Simulation summary

a mean-field microkinetic model on optB88-vdW//rev-vdW-DF2 (worse than guessing on published processes) run on thermal-mode ALD Mo on Mo(110) (precursor: MoOF4, co-reactant: HCOOH), doses: 10 Pa for 2 s then 100 Pa for 10 s, with 5 s purges (remark: this model missed its lab check; saturation is unsure, as dense layers rebuild the surface; no growth of Mo, with solid C favoured; that may be false, as this functional puts deposition too far uphill) finished: net growth per cycle (GPC) of Mo at 100 °C = 0.00 atoms/nm², net growth per cycle (GPC) of Mo at 200 °C = 0.00 atoms/nm²